DFT results

In$_{2}$Ga$_{4}$NP$_{4}$As in P1, biaxial ε$_{∥}$ = +0.5%, (100) plane; r2SCAN (remark: without LO-TO splitting); highest optical phonon frequency at Γ: 536 1/cm